Computed values

At the GGA-PBEsol level, the band of the bend of SiH bonded to Ge and two Si (2 modes per cell) at the reacting site after the step Ge2H6(g) → Ge2H5* + H* (at the two atoms of one dimer (bare Si and bare Ge)) on otherwise H-covered Si(001)-2×1 (2.4 nm² cell) (remark: not checked against measurements; the product may have lower forms; rough, from few k-points) shows an infrared band strength per cell, summed over the two in-plane axes of 600 km/mol. At the rev-vdW-DF2 level, the band of the skeletal bend at C bonded to Mo and O (mixed with the skeletal bend at Mo bonded to five C and four W; 4 modes per cell) at the reacting site after the step Mo(CO)6 → Mo(CO)5* + CO* on bare W(110) (1.1 nm² cell) (remark: not checked against measurements; the product may have lower forms) shows an out-of-plane IR intensity per cell of 19 km/mol. At the rev-vdW-DF2 level, the band of the skeletal bend at Ti bonded to three N and three O (mixed with the motion of the slab's own bonds; 4 modes per cell) on TiN(111), with a full layer of O in the places of the next N, and H on one O in three (0.9 nm² cell) (remark: not checked against measurements; an idealized termination; less sure, as it couples to atoms that were held) shows an out-of-plane IR intensity per cell of 0.0 km/mol. At the r2SCAN+rVV10 level, the band of the umbrella of CH3 bonded to C (one mode per cell) at the reacting site after the step O-H* + Si(nPr)Cl3 → O-Si(nPr)Cl2* + HCl on hydroxylated alpha-Al2O3 (0001) carrying 15.3 × 10¹⁴ bridging OH/cm² (supercell cross-section 1.4 nm²) (remark: not checked against measurements; the product may have lower forms) shows an out-of-plane IR intensity per cell of 0.1 km/mol. According to GGA-PBEsol, the band of the symmetric C-H stretch of CH2 bonded to C and N (mixed with the symmetric C-H stretch of CH3 bonded to N; one mode per cell) at the reacting site before the step N-Hf(NH2)(NEtMe)2* + NH3 → N-Hf(NH2)2(NEtMe)* + HNEtMe (earlier: Hf(NEtMe)4 binds at N-H and loses NEtMe as HNEtMe, then NH3 replaces the grafted group's NEtMe with NH2, releasing HNEtMe) on β-Si3N4(0001) surface terminated with 6.0 NH2 and 6.0 NH per nm² (supercell cross-section 1.5 nm²) (remark: not checked against measurements) has an out-of-plane IR intensity per cell of 0.2 km/mol. According to GGA-PBEsol, the band of the antisymmetric N-C stretch of CH3 bonded to N (mixed with the rock of CH3 bonded to N; 3 modes per cell) at the reacting site before the step O-Mo(NMe2)3* → O-MoH(NMe2)2* + MeN=CH2 (earlier: Mo(NMe2)4 binds at O-H and loses NMe2 as HNMe2) on alpha-cristobalite SiO2 (101) surface carrying 4.9 × 10¹⁴ single silanols/cm² (supercell cross-section 1.6 nm²) (remark: not checked against measurements; rough, from few k-points) has an infrared band strength per cell, summed over the two in-plane axes of 75 km/mol. At the rev-vdW-DF2 level, the band of the in-plane vibration of H bonded to three Ir (the lower in wavenumber of 2 such; one mode per cell) at the reacting site after the step Ru(EtCp)2 → C14H17Ru* + H* (Ru(EtCp)2 dissociates at a C-H bond of an ethyl's CH3) on bare Ir(111) surface (supercell cross-section 1.0 nm²) (remark: not checked against measurements; the product may have lower forms) shows an out-of-plane IR intensity per cell of 0.0 km/mol. According to rev-vdW-DF2, the band of the C-C stretch of CH bonded to two C and Pt (mixed with the bend of CH bonded to two C and Pt; antisymmetric deformation of CH3 bonded to Pt; the highest in wavenumber of 4 such; one mode per cell) at the reacting site after the step Pt(MeCp)Me3 → C9H15Pt* + H* (Pt(MeCp)Me3 dissociates at a C-H bond of the ring's methyl) on Ru(0001) with a (2×2) O adlayer at quarter-monolayer coverage in hcp hollows (supercell cross-section 1.0 nm²) (remark: not checked against measurements; the product may have lower forms) has an out-of-plane IR intensity per cell of 0.0 km/mol. At the rev-vdW-DF2 level, the band of the rock of CH3 bonded to C (mixed with the C-C stretch of CH3 bonded to C; the 3rd highest in wavenumber of 3 such; 2 modes per cell) at the reacting site before the step O-SiH2(NHtBu)* + H2O → O-SiH2(OH)* + tBuNH2 (earlier: SiH2(NHtBu)2 binds at O-H and loses NHtBu as tBuNH2) on amorphous InGaZnO4 surface carrying 6.9 × 10¹⁴ OH/cm² (supercell cross-section 1.2 nm²) (remark: not checked against measurements; one small patch, and a learned potential made the glass) shows an out-of-plane IR intensity per cell of 1.0 km/mol. At the r2SCAN+rVV10 level, the band of the Ga-N stretch of N bonded to three Ga and Hf (mixed with the symmetric Hf-N stretch of N bonded to three Ga and Hf; the higher in wavenumber of 2 such; one mode per cell) at the reacting site after the step HfCl4 → HfCl3* + Cl* on bare GaN(10-10) (1.0 nm² cell) (remark: not checked against measurements; the product may have lower forms) shows an out-of-plane IR intensity per cell of 34 km/mol. According to rev-vdW-DF2, the band of the symmetric N-H stretch of NH2 bonded to Mo and N (one mode per cell) at the reacting site after the step N2H4 → NHNH2* + H* (N2H4 dissociates at a bond to H) on Mo(110) covered by half a monolayer of O in 3-fold hollow sites with (2×1) periodicity (supercell cross-section 1.1 nm²) (remark: not checked against measurements; the product may have lower forms) has an out-of-plane IR intensity per cell of 1.0 km/mol. According to rev-vdW-DF2, the band of the up-and-down vibration of H bonded to three Rh (2 modes per cell) at the reacting site after the step H2 → H* + H* (H2 dissociates at a bond to H) on bare Rh(111) (1.0 nm² cell) (remark: not checked against measurements; the product may have lower forms) has an out-of-plane IR intensity per cell of 0.1 km/mol.